First-principles data

Compound; Case; Theory; Remark; Result
an O vacancy in amorphous In-Ga-Zn oxide (In:Ga:Zn = 3:1:2); 24 sampled sites that can trap electrons, Fermi level at the conduction band minimum; HISS; "a learned potential made the glass; not checked against measurements"; "share of sites whose stable charge is 0 54 %; share of sites whose stable charge is +2 46 %"
vacant O site in amorphous Sn–Zn oxide (Sn:Zn = 1:2); sample size 24 (sites that can act as electron traps), Fermi level at E_C; DD-PBE0; "a learned potential made the glass; not checked against measurements"; "share of sites whose stable charge is 0 79 %; share of sites whose stable charge is +2 21 %"
vacant O site in amorphous In–Zn oxide (In:Zn = 1:2); sample size 26 (sites that can act as electron traps), Fermi level at E_C; HSE06 hybrid DFT; "a learned potential made the glass; not checked against measurements"; share of sites whose stable charge is 0 15 %
an O vacancy in amorphous Ga-Zn oxide (Ga:Zn = 1:5); 28 sampled sites that can trap electrons, Fermi level at the conduction band minimum; r2SCAN meta-GGA; "a learned potential made the glass; not checked against measurements"; "share of sites whose stable charge is 0 54 %; share of sites whose stable charge is +2 46 %"